1. molybdenum incorporated at one Si lattice site 2.5 Å beneath the Si-terminated (112) surface of WSi$_{2}$ (tetragonal): rev-vdW-DF2 height of Mo above the clean surface's top atoms -2.41 Å, displacement of Mo from the lattice site 0.44 Å, distance from Mo to the nearest Si 2.53 Å, distance from Mo to the nearest W 2.53 Å, Bader charge of Mo 0.30 e, largest displacement of a host atom 0.53 Å
2. Mo substituting for one W atom at a depth of 4.6 Å in W(100): rev-vdW-DF2 height of Mo above the clean surface's top atoms -4.65 Å, displacement of Mo from the lattice site 0.00 Å, distance from Mo to the nearest W 2.72 Å, Bader charge of Mo 0.12 e, largest displacement of a host atom 0.00 Å
3. substitutional Mo on one Si site 5.3 Å below the Si-terminated ZrSi$_{2}$(021) surface, axes c < a < b, Mo relaxes off the site: rev-vdW-DF2 height of Mo above the clean surface's top atoms -3.58 Å, displacement of Mo from the lattice site 1.71 Å, distance from Mo to the nearest Si 2.33 Å, Bader charge of Mo -0.52 e, largest displacement of a host atom 0.35 Å
4. Mo occupying a single Al vacancy 5.5 Å below the γ-TiAl(110) surface with Al termination, Miller indices refer to the four-atom cell: rev-vdW-DF2 height of Mo above the clean surface's top atoms -5.53 Å, displacement of Mo from the lattice site 0.01 Å, distance from Mo to the nearest Ti 2.77 Å, distance from Mo to the nearest Al 2.81 Å, Bader charge of Mo -1.48 e, largest displacement of a host atom 0.08 Å
5. Mo in place of one Si atom 5.4 Å below the Si-terminated C49-TiSi2(021) surface, axes a < c < b: rev-vdW-DF2 (remark: the real surface would probably be partly covered by its own adatoms) height of Mo above the clean surface's top atoms -5.68 Å, displacement of Mo from the lattice site 0.60 Å, distance from Mo to the nearest Si 2.60 Å, distance from Mo to the nearest Ti 2.62 Å, Bader charge of Mo -0.16 e, largest displacement of a host atom 0.31 Å